Calculated properties

amorphous oxide of Ga and Zn in the atomic ratio 1:2, Zn atom (neighbours O at 1.94, 1.95, 1.97 and 2.05 Å; nearest metal Zn at 2.74 Å), defect-free, quenched sample 5 by HSE06 ΔSCF on r²SCAN geometries (remark: not checked against measurements; a learned potential made the glass) => Zn 2p BE shift vs. mean Zn BE of the defect-free film 0.19 eV
Br_Se-substituted γ-InSe (R3m) at an Br fraction of 6.25% on the Se site, 1.1×10²¹ cm⁻³, bulk layered crystal, periodic array of neutral dopants, site beside 3 In (in its layer's upper half, along z), at the undoped r2SCAN+rVV10 lattice, site symmetry 3m, no spin-orbit coupling by TASK on r²SCAN+rVV10 geometries (remark: not checked against measurements; another form is close in energy, and other methods may prefer it; its carriers are neither clearly free nor bound) => magnetic moment per dopant atom 0.99 μB, magnetic moment of the bromine atom 0.03 μB, magnetic moment on the neighbours of Br 0.14 μB
a free-standing (001) film of 6 cation layers cut from monoclinic (P21/c) ZrO2, 2×1 cell, bare, doped with 2 La for Zr and 1 O vacancy per 54 Å² cell, dopants in the second cation layer by r²SCAN+rVV10 (remark: not checked against measurements; includes a lasting rearrangement of the host; the k-mesh can miss a band edge) => ionization potential (IP) at the face nearest the dopants 7.60 eV, IP (far surface) 8.12 eV, χ (dopant-side surface) 3.47 eV, EA (far face) 3.99 eV, calculated bandgap energy (counting any surface states) 4.1 eV
interstitial O near the interface of HfO2 on Ge(001), 1.1 Å into the Ge from interface 1, the upper (001) face of Ge against HfO2, bonded to 2 Ge at charge +2, bonded to 1 Ge + 1 Hf at charge -2 by HISS (remark: one site in one model; a metastable level in HSE06; includes a wider rearrangement of the stack; not converged with the cell's size; the same calculation in HSE06 missed its lab check) => Fermi energy relative to the Ge VBM at which charge states +2 and +1 are equally stable 0.89 eV, Fermi energy relative to the Ge VBM at which charge states +1 and 0 are equally stable 0.33 eV
bixbyite In2O3, titanium substitutional on indium adjacent to a carbon substitutional on oxygen, charge +2, spin 1/2, on the In site with 6 O at a mean 2.19 Å, about C1 symmetry, nucleus: Ti with 5 O at 1.97 to 2.07 Å and 1 C at 1.99 Å, part of the defect, 1.99 Å from the atom with the most spin by r²SCAN on HSE06 geometries => Voronoi atomic spin population ρ 0.024 electrons
adsorbate-free TiN(100), reaction ZnEt* → Zn* + Et* (further dissociation; following ZnEt2 → ZnEt* + Et*; the grafted Zn is bonded to one N of the surface), 1.16 nm² cell by r²SCAN+rVV10 (remark: its electronic state is in doubt; the initial surface has a lower form) => ΔE_ZPE of the reaction -0.07 eV
Ca,Ta-codoped polar orthorhombic Hf0.5Zr0.5O2 (Pca2₁) with 3.12% Ca and 6.25% Ta on the cation sites, stress-free, one quasi-random Zr15Hf14Ta2CaO64 cell by DFT-PBEsol (remark: not checked against measurements) => unit-cell edge length a 5.244 Å, b-axis lattice constant 5.032 Å, c lattice parameter 5.058 Å
glassy GeS2, reaction S-S + H2O → S-OH + H-S of one molecule with one S-S bond, at one 2.06 Å bond picked as typical, with the attacked S bonded to 1 S and 1 Ge, and the leaving S to 1 S and 1 Ge at an angle of 102° to the bond, with the molecule beside it, before it reacts by r²SCAN+rVV10 (remark: a learned potential made the glass) => atoms-in-molecules (AIM) charge on the S undergoing attack -0.32 e, AIM charge on the departing sulfur atom -0.31 e, atoms-in-molecules (AIM) net charge of the molecule's oxygen -1.25 e, Bader effective charge of the H atom that undergoes transfer 0.62 e
Ge at the Σ13 (320)[001] STGB in fcc Cu, substituting for Cu 1.7 Å from the boundary plane, one solute atom per 0.69 nm² by DFT-r2SCAN (remark: this method missed its lab check) => ΔE_seg (bulk Cu substitutional reference, negative = exothermic segregation) -0.18 eV
the gas-phase dissociative ionization e⁻ + Co(CO)(NO)(thf) → Co(NO)(thf) + CO⁺ + 2 e⁻, thf: tetrahydrofuran by B2GP-PLYP-D3(BJ)//ωB97X-D3(BJ) (remark: not checked against measurements) => thermodynamic threshold energy at 0 K 15.11 eV
free-standing ZrO2 slab (parent phase: polar orthorhombic Pca21, orientation: (011), cation layers: 10), polar axis c, bare by r²SCAN+rVV10 (remark: not checked against measurements) => parent-crystal ΔE vs. bulk monoclinic (P21/c) 34.8 meV per cation
amorphous oxide of In and Zn in the atomic ratio 2:1, O atom (of a hydroxyl; neighbours In at 2.17 Å (which has 6 O), In at 2.20 Å (6 O); H at 0.972 Å; 0.97 Å from the defect) at interstitial H (charge -1; as a hydroxyl; nearest metals In at 2.4 Å, In at 2.6 Å, Zn at 2.7 Å, Zn at 2.7 Å and In at 2.8 Å) by HSE06 ΔSCF on r²SCAN geometries (remark: a learned potential made the glass; it may ionize in a larger cell; metals trap two of the electrons, and in HSE06 such forms are almost never as stable as charge +1; without the cell's charged background, about 0.2 eV higher per unit of positive charge) => O 1s BE shift vs. mean O BE of the defect-free film 1.25 eV
Al(CH3CH(CH2)CH3)3 adsorbed on Al/Ni-terminated NiAl(110) precovered with 3.0 (EtCp) per nm², 1.64 nm² cell by rev-vdW-DF2 (remark: this method missed its lab check on clean surfaces) => surface binding energy of the adsorbate, E_b (negative if bound) -0.87 eV
anation of [Rh(H2O)6]³⁺ by C3H3N2⁻ in aqueous medium to yield [Rh(C3H4N2)(OH)(H2O)4]²⁺ and H2O, ligand, in any protonation state: imidazole by DLPNO-CCSD(T)/CBS//B3LYP-D4 plus ωB97M-V/SMD solvation with no outer waters (remark: the same calculation in ωB97M-V/SMD missed its lab check; the method's mean absolute error on like measurements is 9.5 log units) => lg K for complex formation at 25 °C 37.1
cleavage reaction N2H4(a) → 2 NH2(a) on the CO-covered Rh(111) facet (9.9 CO per square nanometre), 1.01 nm² cell by harmonic transition-state theory on r²SCAN+rVV10//rev-vdW-DF2 (remark: the same calculation in rev-vdW-DF2 missed its lab check on clean surfaces' barriers; any barrier to entering the layer is left out; the slab's lower magnetic state isn't used) => log10 γ (reaction probability per gas-phase collision with the surface, no blocking by the layer, 300 °C) 0.0
amorphous oxide of In and Zn in the atomic ratio 1:2, In atom (bonded to 5 O; to 6 O without the defect; 3.88 Å from the defect) at interstitial H (charge +1; as a hydroxyl; nearest metals Zn at 2.5 Å, Zn at 2.5 Å, Zn at 2.7 Å, Zn at 2.7 Å and In at 2.8 Å) by DFT-r2SCAN (remark: not checked against measurements; a learned potential made the glass; without the cell's charged background, about 0.2 eV higher per unit of positive charge; with the core hole its sign may differ) => initial-state contribution to the In 1s binding energy shift from the average over In atoms in the defect-free film -0.13 eV, In 1s binding energy shift without final-state effects, relative to the same atom in the absence of the defect 0.00 eV